formula & system & method & remark & quadrupole coupling C_Q of ⁶⁷Zn [MHz] \\
\hline
indium zinc oxide (amorphous, 1 In per 5 Zn) & Zn atom (bonded to 4 O; 3.81 Å from the defect) at an O vacancy holding two H (charge +2; as one H on metal and a hydroxyl; the missing O was bonded to 2 In and 2 Zn; nearest metals Zn at 1.8 Å, In at 2.4 Å, In at 2.4 Å, Zn at 2.8 Å and Zn at 3.6 Å) & LAK on r2SCAN geometries & such values missed their lab check; a learned potential made the glass & 17.2 \\
gallium zinc oxide (amorphous, 1 Ga per 5 Zn) & Zn atom (bonded to 4 O; 3.10 Å from the defect) at interstitial H (charge -1; as a hydroxyl; nearest metals Ga at 2.4 Å, Zn at 2.4 Å, Zn at 2.8 Å, Zn at 3.0 Å and Zn at 3.1 Å) & HSE06 on r2SCAN geometries & such values missed their lab check; a learned potential made the glass; metals trap two of the electrons, and in HSE06 such forms are almost never as stable as charge +1; includes a lasting rearrangement of the glass & -22.5 \\